At the DD-r2SCAN level, N on O's site in MgO in Fm-3m (net spin 1 μB at charge 0 and 0 μB at charge -1) (remark: such values missed their lab check) shows an E(q = 0, R_eq of q = -1) − E(q = 0, R_eq of q = 0) of 1.37 eV, a Huang–Rhys S of the final charge state 0 after a vertical transition at the geometry of charge state -1 of 20, an accepting-mode phonon energy ħΩ for charge state 0, along the 0/-1 configuration coordinate of 64 meV, an E(q = -1, R_eq of q = 0) − E(q = -1, R_eq of q = -1) of 1.39 eV, a Huang–Rhys S of the final charge state -1 after a vertical transition at the geometry of charge state 0 of 19 and an accepting-mode phonon energy ħΩ for charge state -1, along the 0/-1 configuration coordinate of 66 meV. At the LC-ωPBE-D3(BJ)/SMD//B3LYP-D4 level, the aqueous oxidation of the Si-As bond of SiH2(OH)-AsH2 (a cluster model of arsenic-doped silicon) by H2O2 with NH3 (3 further explicit waters, etchant at 1 mol/L, its parts already together, multistep oxidation) (remark: this method missed its lab check) shows an activation free energy at 25 °C (largest rise from the reactants or any earlier minimum) of 76.1 kJ mol⁻¹ and a log10(k_Eyring/s⁻¹) per bond at 25 °C with 1 mol/L pre-associated etchant of -0.5. At the harmonic transition-state theory on optB88-vdW//rev-vdW-DF2 level, the reaction MoF6* + H* → MoF5* + HF* on Mo/Si-terminated tetragonal MoSi2(110) (remark: the same calculation in rev-vdW-DF2 missed its lab check on barriers; the saddle is only one stage's, and another may be higher; a lower path, on which other bonds change too, may exist; DFT didn't follow the whole path; the saddle is mainly another motion than the bond's breaking) shows a common logarithm of the rate constant of the forward reaction in s⁻¹ per site, at 200 °C and unit coverages of -2.4, a common logarithm of the rate constant of the forward reaction in s⁻¹ per site, at 300 °C and unit coverages of 0.5, a common logarithm of the rate constant of the forward reaction in s⁻¹ per site, at 400 °C and unit coverages of 2.5 and a log₁₀(k_−1/s⁻¹), reverse step, per site with θ = 1 for each reacting adsorbate, T = 300 °C of -4.1. According to rev-vdW-DF2 on r2SCAN+rVV10 geometries, the reaction Zn-O + H2O → Zn-OH + H-O of one molecule with one Zn-O bond in glassy ZnSnO3 (at one 2.01 Å bond picked for a low transition state, with the attacked Zn bonded to 4 O, and the leaving O to 2 Sn and 1 Zn at angles of 98° and 132° to the bond) (remark: barely checked against measurements; a learned potential made the glass; other bonds change too; probably about 0.2 eV too low, to judge by coupled cluster on molecules; the search is unsure in glasses with a metal) has an activation energy relative to the molecule's lowest-energy state next to the bond of 0.48 eV. According to r2SCAN+rVV10, the band of the Ta-Cl stretch of Cl bonded to Ta (one mode per cell) at the reacting site after the step TaCl5 → TaCl4* + Cl* on bare (111)-oriented Ir (1.0 nm² cell) (remark: such values missed their lab check in r2SCAN+rVV10; the product may have lower forms) has an ω_harm of 376 cm-1. At the DFT-HSE06 level, Si/Ti co-substituted Pca2₁ ZrO2 (Si on 3.12% of cation sites, Ti on 3.12% of cation sites) (stress-free, one quasi-random Zr30SiTiO64 cell, single domain, axis 1 the long one and 3 along the polarization as counted from fluorite) (remark: not checked against measurements; the polar phase is strongly distorted) shows a C44 of 72 GPa, a C55 of 36 GPa and a C66 of 69 GPa. At the transition-state theory on HSE06-D3(BJ)//r2SCAN+rVV10 with a CCSD(T) cluster correction level, the etch step (*O)2SiF2 + Cl2(g) → (*O)SiClF2 + *OCl (Cl2 breaking the Si-O back bond; once the site has reacted with 1 HF) on α-quartz SiO2(10-10) with 7.6 vicinal silanols per nm² (1.31 nm² cell) (remark: r2SCAN+rVV10 missed its lab check on barriers; a lower path may exist) shows a base-10 logarithm of the reaction rate in s⁻¹ per unoccupied site, starting from the gaseous reactant at 1 Torr and 25 °C of -56.0, a base-10 logarithm of the reaction rate in s⁻¹ per unoccupied site, starting from the gaseous reactant at 1 Torr and 250 °C of -31.1, a base-10 logarithm of the reaction rate in s⁻¹ per unoccupied site, starting from the gaseous reactant at 1 Torr and 600 °C of -17.6, a log10 of the forward rate constant (s⁻¹) at 25 °C, starting from the adsorbed reactant of -50.9, a log10 of the forward rate constant (s⁻¹) at 250 °C, starting from the adsorbed reactant of -24.0 and a log10 of the forward rate constant (s⁻¹) at 600 °C, starting from the adsorbed reactant of -9.7. According to LAK on r2SCAN geometries, an O atom (bonded to 3 Ga at 1.86 to 1.92 Å) in amorphous Ga-Zn-O with Ga:Zn = 2:1 (defect-free, quenched sample 8) (remark: such values missed their lab check; a learned potential made the glass) has an electric quadrupole coupling constant C_Q of the O-17 nucleus of 5.86 MHz. At the HSE06 ΔSCF level, an N atom (bonded to 2 Al at 1.83 to 1.84 Å and 2 Ga at 1.91 to 2.20 Å; 2.5 Å from the defect's centre; 1.5 Å into the Al0.25Ga0.75N from the interface at the N face (000-1) of Al0.25Ga0.75N) at an N vacancy (charge -1; 3.3 Å into the Al0.25Ga0.75N from the interface at the N face (000-1) of Al0.25Ga0.75N) in a stack of Si3N4 on polar-face Al0.25Ga0.75N (remark: atoms' shifts narrowly missed their lab check; one small model of the interface) shows a ΔE_B(N 1s) with respect to the mean E_B inside the Al0.25Ga0.75N without the defect of -1.41 eV. According to DFT-HSE06, P_Al in 2H-AlN (net spin 1 μB at charge +1 and 0 μB at charge 0, in a metastable form at charge +1) (remark: one charge is never the lowest (negative U); such energies were too low in their lab check) has a photon energy of vertical emission on electron capture at charge +1, if radiative of 0.68 eV, a vertical optical transition energy for electron ionization at q = 0 of 3.86 eV, a vertical luminescence energy for valence-band hole capture, initial defect charge 0 of 1.73 eV and a vertical photoionization energy for hole emission from charge state +1 of 4.91 eV. At the r2SCAN+rVV10 level, the band of the Si-H stretch of SiH bonded to three Si (4 modes per cell) beside the reacting site before the step BCl3(g) → BCl2* + Cl* (at two bonded surface atoms (bare Si and bare Si)) on Si(110) covered with hydrogen except at the reacting site (1.3 nm² cell) shows a lowest harmonic frequency in the band of 2138 cm-1 and a harmonic frequency ω of the band's highest-frequency mode of 2157 cm-1. At the PBEsol on HSE06 geometries level, Be on Ga's site next to Cl on O's site in beta-Ga2O3 in C2/m (charge +1, spin 1/2, on the Ga site with 4 O at a mean 1.84 Å and the O site with 3 Ga at a mean 1.91 Å, about C1 symmetry, nucleus: O with 3 Ga at 1.88 to 2.03 Å, 2.31 Å from the atom with the most spin) shows an isotropic ¹⁷O HFCC of -42.6 MHz, an A_dip(¹⁷O) (A∥ = A_iso + 2A_dip) of -50.6 MHz, a ¹⁷O C_Q of -0.65 MHz and a spin density integrated over the atom's Voronoi cell of 0.319 electrons. At the ωB97M-V//r2SCAN+rVV10 level, the ligand transfer F* + HCl → Cl* + HF, which hands Cl to a top Al atom (originally bonded to 5 F) on α-AlF3(01-12) at its fivefold-coordinated site (1.92 nm² cell) (remark: not checked against measurements) shows an energy of adsorption before the reaction step (negative if bound) of -0.96 eV. At the ωB97X-D3(BJ) level, the reactant adduct in the vapor-phase protolysis step Nb(CH3)3Cl2 + CH3OH → Nb(CH3O)(CH3)3Cl + HCl (singlet) shows a S − S(separated reactants) at 298 K and 1 bar of -172.8 J/(mol K) and a Hirshfeld charge of the first reactant fragment of -0.17 e. According to optB88-vdW on rev-vdW-DF2 geometries, an ordered monolayer of the phosphonic acid C18H39O3P (R-PO(OH)2 → RPO3* + H2, R = octadecyl) on bare Pt(111) (remark: this kind of calculation missed its lab check) has a surface density that minimises the energy per adsorbed molecule (3.75, 4.28 and 5 compared) of 4.28 molecules/nm². According to r2SCAN-D4//ωB97X-D3(BJ), the gas-phase dissociative electron attachment e⁻ + CoCp(CO)(NCMe) → Co(CO)(NCMe) + Cp⁻ (NCMe: acetonitrile) (remark: not checked against measurements; a ground state's spin is unsure) has a thermodynamic energy threshold E_thr at 0 K of 1.26 eV.